Computed values

Q: What does r2SCAN+rVV10 give for the reaction GaCH3(g) → GaCH3* (adsorption of a growth species) on clean AlN(11-20) (1.07 nm² cell) (remark: charges from the smooth valence density)?
A: The Bader charge of the adsorbed Ga atom is 0.47 e and the Bader charge of the adsorbed C atom is -0.75 e.